Computed values

* HF-induced Si–O bond scission in Si(CH3)(OH)2–OSiH3 (low-k OSG cluster model) in water, no explicit water beyond the model, etchant concentration 1 mol·L⁻¹, associative mechanism: PBE0-D3(BJ)/SMD//B3LYP-D4 (remark: this method missed its lab check; the change with temperature is unreliable) log10(k_Eyring/s⁻¹) per bond at 80 °C with 1 mol/L etchant -2.8
* aqueous-phase H2O2/NH3 oxidation of the Si–Si bond in a SiH(OH)2-SiH3 cluster representing silicon, 3 extra waters included explicitly, relative to the preassociated etchant at 1 M, multistep oxidation path: ωB97M-V/C-PCM//B3LYP-D4 (remark: this method missed its lab check; the change with temperature is unreliable) per-bond log10 TST rate (rate in s⁻¹) for 1 M preassociated etchant at T = 80 °C 4.3
* the aqueous cleavage of the Si-O bond of SiF3-OAl(OH)2(H2O) (a cluster model of a silicate of Al) by HF2⁻, 3 further explicit waters, etchant at 1 mol/L, associative path: PBE0-D3(BJ)/SMD//B3LYP-D4 (remark: this method missed its lab check; the change with temperature is unreliable; another path, with a much lower barrier, may be taken instead; the metal has fewer neighbors than in many solids, so may react far more easily than its film; the metal may hold too few waters; forms with a further bridge, which can be much lower, were left out) log10(k_Eyring/s⁻¹) per bond at 80 °C with 1 mol/L etchant 7.2
* the aqueous cleavage of the In-O bond of In(OH)2(H2O)-OSi(OH)3 (a cluster model of a silicate of In) by HCl, 3 further explicit waters, etchant at 1 mol/L, its parts already together, a path on which the metal first binds the new group: PBE0-D3(BJ)/SMD//B3LYP-D4 (remark: this method missed its lab check; the change with temperature is unreliable; the metal has fewer neighbors than in many solids, so may react far more easily than its film; the metal may hold too few waters; ωB97M-V's barriers on metals are below measured ones; forms with a further bridge, which can be much lower, were left out) per-bond log10 TST rate (rate in s⁻¹) for 1 M preassociated etchant at T = 80 °C 9.3
* In–Sb oxidation by H2O2(aq) in InSb modeled as the In(OH)2(H2O)-SbH2 cluster, reactants plus 3 explicit H2O, etchant conc. 1 M, multistep oxidative route: r²SCAN-D4/SMD//B3LYP-D4 (remark: this method missed its lab check; the change with temperature is unreliable; the metal has fewer neighbors than in many solids, so may react far more easily than its film; the metal may hold too few waters; ωB97M-V's barriers on metals are below measured ones) log10(k_Eyring/s⁻¹) per bond at 80 °C with 1 mol/L etchant 4.1
* aqueous cleavage of the Si-H bond of SiH(CH3)2-H (a cluster model of hydrogen-rich SiC or SiCO) by F⁻, 3 additional explicit H₂O, etchant at 1 mol L⁻¹, associative reaction path: r²SCAN-D4/SMD//B3LYP-D4 (remark: this method missed its lab check; the change with temperature is unreliable) log10(k_Eyring/s⁻¹) per bond at 80 °C with 1 mol/L etchant -1.3
* aqueous cleavage of the Ge-Ge bond of Ge(OGeH3)3-GeH3 (a cluster model of germanium under its native oxide) by HF, 3 additional explicit H₂O, etchant at 1 mol L⁻¹, associative reaction path: PBE0-D3(BJ)/SMD//B3LYP-D4 (remark: this method missed its lab check; the change with temperature is unreliable; ωB97M-V's barriers for Ge and SiGe are far above those from measured etch rates) log10(k_Eyring/s⁻¹) per bond at 80 °C with 1 mol/L etchant -12.0
* aqueous Ge(OH)3-OGe(OH)3 + OH⁻ reaction (Ge–O cleavage, GeO2 cluster model), 6 additional explicit H₂O, etchant at 1 mol L⁻¹, associative reaction path: ωB97M-V/C-PCM//B3LYP-D4 (remark: this method missed its lab check; the change with temperature is unreliable) log10(k_Eyring/s⁻¹) per bond at 80 °C with 1 mol/L etchant 9.8